First-principles data

When the formation of Mo(HBr)(NH₂)Br₂* from Mo(NH₃)Br₃* on the Mo/N-terminated (001) surface of β-Mo₂N is calculated with rev-vdW-DF2 (remark: the barrier may be too low, as DFT didn't follow the whole path; the barrier may be far too high, as the path may not begin at the reactant's lowest pose), the d(N–H) at the transition state for the bond being cleaved is 2.13 angstrom, the Br-H bond length in the transition state (forming bond) is 1.45 angstrom, the magnitude of the imaginary vibrational wavenumber at the saddle point, slab kept rigid is 298 cm⁻¹, the q_Bader(ads) at the TS is -0.56 e and the zero-point vibrational energy correction to the forward reaction barrier is -0.16 eV.